When thermal ALD of NiSi2 on Si-terminated NiSi2(111) from Ni(iPr-dad)2, then SiHCl3, then H2 (doses: 10 Pa for 2 s then 100 Pa for 10 s then 100 Pa for 10 s, with 5 s purges, iPr-dad: 1,4-diisopropyl-1,4-diazabutadiene) is calculated with a mean-field microkinetic model on optB88-vdW//rev-vdW-DF2 (worse than guessing on published processes) (remark: this model missed its lab check; growth from the precursor alone may be false; the model has no sink for the precursor's carbon, so any that stays limits growth; some by-products' volatility is assumed; saturation is unsure, as dense layers rebuild the surface; no growth of NiSi2, with solid C favoured; that may be false, as this functional puts deposition too far uphill; not yet steady), the net growth per cycle (GPC) of Ni at 300 °C is 0.064 atoms/nm² and the net growth per cycle (GPC) of Si at 300 °C is 0.062 atoms/nm².
We ran DFT-PBEsol on wurtzite BeO doped with 8.33% Mg on the cation sites (zero pressure, one Be44Mg4O48 SQS) (remark: not checked against measurements) and found that its c-axis longitudinal acoustic velocity with piezoelectric stiffening is 11.54 km s⁻¹.